First-principles data

| crystal | functional | remark | d_min(adatom–Cl) at the lowest-energy adsorption site [Å] | vertical distance above the outermost atom of the clean surface, at the minimum-energy site [Å] | abs(ms) of the adatom from Hirshfeld partitioning, lowest-energy adsorption site [μB] |
|---|---|---|---|---|---|
| a single Na adatom on Si(111), with one Cl on each top Si atom | r2SCAN+rVV10 | may depend on the cell and k-mesh | 2.61 | 0.99 | 0.00 |